BaPbZr2O6 [Amm2] (at 3 GPa) was studied in DFT (PBE), where its electron band mass equals 0.62 m0.